Q: What does LAK on r2SCAN geometries give for an In atom (bonded to 5 O; to 6 O without the defect; 2.52 Å from the defect) at an O vacancy (charge +2; the missing O was bonded to 1 In, 2 Ga and 1 Zn; nearest metals Ga at 2.1 Å, Ga at 2.2 Å, In at 2.5 Å, Zn at 2.8 Å and Ga at 3.7 Å) in amorphous InGaZnO4 of low density (5.53 g/cm³) (remark: such values missed their lab check, which had only other elements; a learned potential made the glass)?
A: The ¹¹⁵In quadrupolar coupling constant C_Q is 307 MHz.